HSE06 predicts that TiGe₂O₆ (C2/c) has a calculated band gap of 5.1 eV.
r2SCAN gives ZrFe₃Ge₂ (Pmmn) a calculated band gap of 0.0 eV.
HSE06 gives Mg₂GaSbN₄ (Pmn2₁) a calculated band gap of 2.7 eV.
r2SCAN gives InIrO₄ (P2₁/c) a calculated band gap of 0.0 eV.